crystal; system; functional; remark; result
amorphous InGaZnO4 with a low mass density of 5.24 g cm⁻³; "H atom (neighbours Zn at 1.64 Å (which has 3 O), Zn at 1.78 Å (4 O); nearest O at 2.50 and 2.72 Å) at an O vacancy holding one H (charge 0; as H on metal; the missing O was bonded to 1 Ga and 2 Zn; nearest metals Ga at 1.8 Å, Zn at 1.9 Å, Zn at 2.1 Å, Zn at 2.8 Å and Zn at 3.8 Å)"; LAK on r²SCAN geometries; "not checked against measurements; a learned potential made the glass; it may ionize in a larger cell; this form is never the stable one in HSE06"; "isotropic ¹H hyperfine coupling 102 MHz; principal ¹H hyperfine value (smallest in size) 96.0 MHz; principal ¹H hyperfine value (middle in size) 98.0 MHz; principal ¹H hyperfine value (largest in size) 113 MHz"
low-cristobalite SiO2 (101) facet terminated by single silanols at 4.9/nm²; "C atom (in C7H11HfO2; bonded to H, 2 C and Hf; one of 4 alike) of the adsorbed product of the step O-Hf(MeCp)2(OMe)* + H2O → O-Hf(MeCp)(OH)(OMe)* + MeCpH (earlier: Hf(MeCp)2Me(OMe) binds at O-H and loses Me as CH4), coverage 0.61 per nm²"; PBEsol ΔSCF on r²SCAN+rVV10 geometries; "not checked against measurements; the product may have lower forms"; core-level C 1s binding-energy shift (relative to C bonded to H, 2 C and Hf in gaseous Hf(MeCp)2Me(OMe), 1.42, 1.42 and 2.50 Å from its heavy neighbours) 0.58 eV